According to r²SCAN, the (1 0 0) surface plane of Mg-Cu compound MgCu3 (space group Pmmn) has a work function φ of 4.33 eV.
At the r²SCAN+rVV10 level, the (11-20) surface of Lu5NiPb3 (space group P63/mcm) (no spin) shows a work function φ of 3.94 eV.